DFT results

amorphous InGaZnO4 (cooled at 270 K/ps), Zn atom (bonded to 4 O; to 5 O without the defect; 3.04 Å from the defect) at an O vacancy holding two H (charge 0; as two H on metals; the missing O was bonded to 1 In, 1 Ga and 2 Zn; nearest metals Ga at 1.9 Å, Zn at 2.1 Å, Zn at 3.1 Å, In at 3.3 Å and In at 3.4 Å) by r2SCAN (remark: not checked against measurements; a learned potential made the glass; includes a lasting rearrangement of the glass; with the core hole its sign may differ) -> Zn 1s binding energy shift in the initial-state approximation, relative to the Zn mean in the pristine film -0.01 eV, initial-state zinc 1s core-electron binding energy minus that of the same atom without the defect 0.34 eV